Compound  Space group  Method  States at the Fermi level [per eV per atom]
ScMgRh₄Al₂  P4/mmm  DFT-r2SCAN  0.21
Ac₃Ru₂O₁₀  C2/m  DFT-r2SCAN  0.25
Cs₃RbCd₂F₉  P3̄m1  DFT-r2SCAN  0.28
YSn₂Te₄  Cmcm  r2SCAN+rVV10  0.41
Cs₂Na₂BaF₇  C2/m  DFT-r2SCAN  0.45
YNi₃Ga₂  P6̄2m  DFT-r2SCAN  0.59
LiReBr6  C2/m  r2SCAN+rVV10  0.45
ZrCo₃B₂  R3̄m  DFT-r2SCAN  0.37